Simulation summary

Q: What does DFT-PBE give for MnRuSn4 (space group I422, tetragonal)?
A: The ΔEf is -0.08 eV/atom.